Simulation summary

HSE06 run on Ba5V3O13 (P63/m) finished: computed direct band gap = 3.34 eV
HSE06 run on HfSnO4 (Cmmm) finished: computed direct band gap = 4.15 eV, crystal density = 8.11 g/cm³, energy above the lowest-energy combination of other phases = 23 meV atom⁻¹